Computed values

We ran r2SCAN on AgInSiS₄ (I4̄, tetragonal) and found that its magnetic moment is 0.0 Bohr magnetons per atom.
We ran r²SCANh on Al₁₅Si₈SbSe₈ (C2, monoclinic) and found that its magnetic moment is 0.0 Bohr magnetons per atom.
We ran r2SCAN on In₃O₄ (Fd3̄m, cubic) and found that its magnetic moment is 0.0 Bohr magnetons per atom.
We ran r2SCAN on MnGaSi (P4/nmm, tetragonal) and found that its magnetic moment is 0.8 Bohr magnetons per atom.